Simulation summary

1. MoSeTe (P3̄m1, No. 164), 2D form, 1 layer: DFT (LDA) mean electron mass 0.59 electron masses
2. SrMgAlTaO₆ (F4̄3m, No. 216): DFT (r2SCAN) mean electron mass 0.40 electron masses
3. Sn₃Ge₆Se₂S₄Te₃ (Cm, No. 8): DFT (PBE) mean electron mass 0.21 electron masses
4. Al₃GaSbAs₃ (R3m, No. 160): DFT (PBEsol) mean electron mass 0.09 electron masses
5. Cd₁₂S₁₀TeSe (P1, No. 1): DFT (PBEsol) mean electron mass 0.10 electron masses
6. MoO₂Br₂ (Cc, No. 9), 2D form, 2 layers: vdW-DF2 mean electron mass 0.70 electron masses
7. NaH4PO5 (P21/m): DFT (PBEsol) mean electron mass 0.51 electron masses
8. Sr3Zr2SnO9 (Cmmm): DFT (PBE) mean electron mass 0.46 electron masses
9. ScGaF₆ (R3̄, No. 148): SCAN mean electron mass 1.02 electron masses
10. Al₃Ga₃As₂Sb₄ (C222, No. 21): RPBE (remark: doubtful) mean electron mass 0.08 electron masses
11. Mo₄SSe₇ (Cm, No. 8): r²SCAN+D3(BJ) mean electron mass 0.64 electron masses
12. Nb₂Se₃SBr₄ (Cm, No. 8): rev-vdW-DF2 (remark: doubtful) mean electron mass 1.38 electron masses
13. NiO₈ICl (R3, No. 146), 2D form, 1 layer: DFT (r2SCAN) mean electron mass 0.67 electron masses
14. Si3H (P-3m1), sheet, 2 layers: DFT (LDA) mean electron mass 0.21 electron masses
15. AgInBr₄ (P2₁/c, No. 14): DFT (r2SCAN) mean electron mass 0.58 electron masses
16. 2H-SnS₂, 2D form, 1 layer: DFT (LDA) mean electron mass 0.37 electron masses
17. V₂MoO₈, 2D form: r²SCAN+D3(BJ) mean electron mass 1.00 electron masses
18. MgZnSn₂O₆ (R3, No. 146): DFT (PBEsol) mean electron mass 0.24 electron masses
19. YScIn₂N₄ (Pmm2, No. 25): WC mean electron mass 0.20 electron masses
20. Tl₂O (R3̄m, No. 166): r²SCAN+rVV10 mean electron mass 0.18 electron masses
21. In₅GaSe₆ (Cm, No. 8): PBE+D3(BJ) mean electron mass 0.07 electron masses
22. YGaAl₂O₆ (R32, No. 155): DFT (PBE) mean electron mass 0.36 electron masses
23. InGaSe₂ (P6₃mc, No. 186): r²SCAN+D4 mean electron mass 0.13 electron masses
24. In3GaAl2N6 (Cm): DFT (r2SCAN) mean electron mass 0.17 electron masses